DFT (r2SCAN) gives Fe_B in Al7BN8 (space group Cm) (atomically ordered alloy) (remark: this charge state isn't settled) a nearest-neighbor Fe-N distance (charge state -2) of 2.12 Å and a Fe off-site displacement, q = -2 of 0.12 Å.